Task: estimate the r2SCAN+rVV10 result for wurtzite-type Al₀.₈₆Sc₀.₁₄N in bulk form (ordered alloy with zigzag chains of the rarer cation, stress-free) (remark: not checked against measurements).
Answer: edge a of its 28-atom cell 8.374 Å, edge b of its 28-atom cell 8.395 Å and edge c of its 28-atom cell 4.972 Å